Calculated properties

tetragonal Sr₂CaZn₂ (P4/mbm, No. 127) | DFT-r2SCAN | closest Zn–Zn contact distance: 2.62 angstrom | nearest-neighbour bond length d(Ca–Zn): 3.35 angstrom | nearest-neighbour bond length d(Sr–Zn): 3.43 angstrom
monoclinic GdMo₂SbO₉ (C2/c, No. 15) | DFT-r2SCAN | total magnetic moment per atom: 0.54 Bohr magnetons per atom
orthorhombic PbFeO(BO₃) (Pnma, No. 62) | r2SCAN+U | magnitude of the Fe spin magnetic moment with spin-orbit coupling: 3.95 μ_B
monoclinic BiGaIr₂S₆ (P2₁/m, No. 11) | r2SCAN+SOC | r2SCAN+SOC band gap: 0.89 eV
La2TiRh3P4 (P-4m2) | DFT-r2SCAN | La-site V_zz: -2.14 ×10²¹ V/m² | La quadrupolar asymmetry parameter η_Q: 0.97 | magnitude of the La quadrupole coupling constant: 10.7 MHz | highest-frequency La NQR line: 2.06 MHz | Ti-site V_zz: 1.70 ×10²¹ V/m² | Ti quadrupolar asymmetry parameter η_Q: 0.00
trigonal KMnFeCl₆ (P312, No. 149) | r2SCAN+U+rVV10 | m*_DOS (electrons): 13 m_e | effective density of states in the conduction band at 300 K: 1.1e+21 per cm³ | E(next same-spin CB) − E(lowest CB): 0.01 eV | separation between the spin-up and spin-down conduction band minima: 3.01 eV | hole effective mass m_p*: 9.0 m_e | m_h* (DOS): 7.4 m_e
tetragonal Y₂RhIr (P4/mmm, No. 123) | DFT-r2SCAN | reflectivity (450 nm): 32 % | reflectivity (550 nm): 49 % | reflectivity (633 nm): 60 % | reflectivity (650 nm): 62 %
triclinic C₁₀H₁₀N₅O₆V (P-1, No. 2) | r2SCAN+rVV10 shifted to the HSE06 gap | principal refractive index at 589 nm (27° from a): 1.72 | n(589 nm) at 34° from c: 1.80 | refractive index at 589 nm for light polarized at 29° to b: 1.94
orthorhombic Na₂YbCdSb₂ (Pmc2₁, No. 26) | r2SCAN+rVV10 | average Bader volume of Na: 10.6 Å3 | average Bader volume of Yb: 19.1 Å3 | average Bader volume of Cd: 25.0 Å3 | average Bader volume of Sb: 48.3 Å3
orthorhombic Ca₆BiSb₃ (Cmc2₁, No. 36) | r2SCAN+rVV10 | average volume per atom: 35.8 A^3/atom
tetragonal Ti₅InSb₂ (I4/mcm, No. 140) | DFT-r2SCAN | 3d-projected electron count per Ti site in the occupied bands: 3.0 | centre of gravity of the occupied Ti 3d states with respect to the Fermi energy: -1.40 eV | 5s-projected electron count per In site in the occupied bands: 1.1 | centre of gravity of the occupied In 5s states with respect to the Fermi energy: -6.48 eV | 5p-projected electron count per In site in the occupied bands: 2.7 | centre of gravity of the occupied In 5p states with respect to the Fermi energy: -2.85 eV
PbYSbI2 (P3m1) | r2SCAN+rVV10 | m_e*: 0.74 m_e
monoclinic Fe₃IrP₈ (P2/m, No. 10) | DFT-r2SCAN | total magnetic moment per atom: 0.08 Bohr magnetons per atom
La2AuGa2 (C2/m) | DFT-r2SCAN | CIE 1976 lightness: 77 | colour parameter a*: 0.00 | b* (CIELAB color): 2 | chroma C*: 2
hexagonal Cs₂KBi (P6₃/mmc, No. 194) | r2SCAN+SOC | r2SCAN+SOC band gap: 0.12 eV
tetragonal Y₂AgAu (P4/mmm, No. 123) | DFT-r2SCAN | PDOS(E_F) of yttrium 4d orbitals per eV per atom of Y: 0.71 | PDOS(E_F) of silver 4d orbitals per eV per atom of Ag: 0.059 | PDOS(E_F) of gold 5d orbitals per eV per atom of Au: 0.070
tetragonal Rh₂Pd₂SbAs (P4mm, No. 99) | DFT-HSE06 | theoretical band gap: 0.00 eV
tetragonal Tl₂PbI₂Br₂ (I4/mmm, No. 139) | r2SCAN+rVV10 | ab-plane hole mass: 0.22 m_e | hole effective mass along [001]: 1.6 m_e
CaLaRu2Si2 (P4mm) | DFT-r2SCAN | free-carrier plasma energy without interband screening: 2.84 eV | lowest plasmon energy ħω_pl: 15.35 eV | solar energy absorption of an opaque layer: 52 % | light transmittance τ_v of a 10 nm layer: 27 % | hyperbolic spectral bandwidth Δ(ħω): 0.00 eV | mean imaginary part of the interband dielectric function from 800 to 2500 nm: 18
trigonal SrCaAg₂Bi₂ (P3m1, No. 156) | r2SCAN+rVV10 | 4d-projected electron count per Ag site in the occupied bands: 9.9 | band center ε_4d − E_VBM of occupied Ag states: -5.44 eV | 6s-projected electron count per Bi site in the occupied bands: 1.8 | band center ε_6s − E_VBM of occupied Bi states: -11.49 eV | 6p-projected electron count per Bi site in the occupied bands: 4.6 | band center ε_6p − E_VBM of occupied Bi states: -2.75 eV
monoclinic Cd₂Br₃F (C2/m, No. 12) | r2SCAN+rVV10 | E_f: -1.37 eV atom⁻¹
tetragonal Ta₂RhCu (P4mm, No. 99) | DFT-r2SCAN (remark: metallic, and in good metals electrons carry most of the heat) | bulk-to-shear modulus ratio: 3.88 | compressional wave velocity: 4.61 km/s | shear-wave speed c_s: 2.02 km/s | average speed of sound: 2.28 km/s | Debye temp.: 273 K | amorphous limit of the lattice thermal conductivity: 0.78 W m⁻¹ K⁻¹
Sr2AgO3 (Immm) | DFT-r2SCAN | reflectivity (450 nm): 14 % | reflectivity (550 nm): 15 % | reflectivity (633 nm): 38 % | reflectivity (650 nm): 39 %
tetragonal InGa₂Sn₂ (P4/mbm, No. 127) | DFT-r2SCAN | CIE 1976 lightness: 94 | colour parameter a*: 0.00 | b* (CIELAB color): 0.00 | chroma C*: 0.00